First-principles data

- monoclinic Pt2VSe4Te2 (C2/m, no. 12): rev-vdW-DF2 magnetization M 0.2 Bohr magnetons per atom
- rhombohedral VYN2 (R-3m, no. 166): BLYP D(E) averaged from about 0.2 eV below to about 0.2 eV above EF 0.584 states/eV per atom, ⟨vF⟩ 2.518 10⁵ m/s
- cubic VTl2F6 (Fm-3m, no. 225), +1.6% uniaxial strain along [111], other dimensions held: r²SCAN magnetization M 0.1 Bohr magnetons per atom
- tetragonal Ru2SrSiP (I4mm, no. 107): LAK D(E) averaged from about 0.4 eV below to about 0.4 eV above EF 0.430 states/eV per atom
- monoclinic ordered Ba0.5Sr1.5MgAs2 (Cm, no. 8), on the lattice of BaSr3Mg2P4: PBEsol lowest q = 0 optical phonon frequency ν_opt (minus sign if imaginary) 66.66 cm-1
- LaCoP (I41md), -0.8% biaxial strain in the (001) plane: r²SCAN calculated band gap 0.0 eV
- hexagonal LaHI2 (P6_3/mmc, no. 194): SCAN+rVV10 hole effective mass mh* harmonically averaged over directions 3.885 m_e
- cubic CuScMg2 (F-43m, no. 216): vdW-DF3-opt1 average volume per atom 18 A^3/atom
- trigonal HgBr2 (P3m1, no. 156), on the lattice of CdBr2: rev-vdW-DF2 calculated Eg (direct) 1.502 eV; vs observed: unstrained HgBr2 (Cmc21): band gap 3.5 eV (end member of Hg(BrxI1-x)2)
- rhombohedral Mo3NbTi2N6 (R3, no. 146): r²SCAN E_form -1.0 eV/atom
- trigonal Ag3HF2 (P-3m1, no. 164), on the lattice of Na3HF2: LDA D(E) averaged from about 0.2 eV below to about 0.2 eV above EF 0.109 states/eV per atom
- orthorhombic Al4NiCuTa4 (Amm2, no. 38): r²SCAN average volume per atom 15 A^3/atom
- tetragonal Ca4AsPO (I4mm, no. 107): r²SCAN (remark: doubtful: two programs disagree under PBEsol) hole effective mass mh* harmonically averaged over directions 0.423 m_e
- beta-Sn, -0.5% uniaxial strain along [001]: LDA+SOC D(E) averaged from about 0.2 eV below to about 0.2 eV above EF 0.458 states/eV per atom, ⟨vF⟩ 12.71 10⁵ m/s, E(ε) − E(0) 0.169 meV atom⁻¹, uniaxial tensile stress (negative in compression) -0.402 GPa
- TlCdFCl2 (P21/m): rVV10 Voigt–Reuss–Hill shear modulus 8.75 GPa, VRH Young's modulus 23.38 GPa, Hill-averaged Poisson ratio 0.335
- tetragonal WVHf (P4/nmm, no. 129): PBEsol lowest q = 0 optical phonon frequency ν_opt (minus sign if imaginary) 46.28 cm-1, phonon resistivity ρph perpendicular to c at T = 300 K 32.75 uOhm cm, phonon-limited resistivity along the c axis at 300 K 65.50 uOhm cm, EPC constant λ 0.969, electron mean free path at 300 K 2.342 nm